Calculated properties

Q: What does HSE06 give for VTaHfC2 (C2)?
A: The D(E) averaged from about 0.4 eV below to about 0.4 eV above E_F is 0.269 states/eV per atom, the maximum phonon frequency at Γ (simulation cell) is 854.1 1/cm and the HfV2C2–HfTa2C2 mixing energy (Immm endmembers as reference) is 48.94 meV atom⁻¹.

Q: What does PBEsol give for SnPb2Se3 (P-3m1)?
A: The a-axis lattice constant is 4.281 angstrom, the c lattice constant is 10.49 angstrom, the calculated density is 7.683 g/cc and the average nearest-neighbor distance is 3.015 angstrom.